formula	space group	theory	VB1–VB2 splitting [eV]
triclinic C12H23NO6	P1, No. 1	r²SCAN+rVV10	0.22
monoclinic Rb2Sc2TiS6	C2/m, No. 12	r²SCAN+rVV10	0.00
monoclinic Li3LuBr6	C2/c, No. 15	r²SCAN+rVV10	0.00
orthorhombic KNd(CO3)2	Pmn21, No. 31	r²SCAN	0.00
monoclinic K3NdSm2O6	C2/m, No. 12	r²SCAN	0.00
orthorhombic PbBiO2I	Cmcm, No. 63	r²SCAN	0.00
C15H6BrNO3	P-1	r²SCAN+rVV10	0.02
orthorhombic C10H10Cl4N6Zn	Cmc21, No. 36	r²SCAN+rVV10	0.00
Cs4Br3Cl	Cmmm	r²SCAN+rVV10	0.00
monoclinic C14H12O8SZn	P2/c, No. 13	r²SCAN+rVV10	0.00
triclinic C15H13ClN2O2S	P-1, No. 2	r²SCAN+rVV10	0.00
Li2SrI4	C2/m	r²SCAN+rVV10	0.20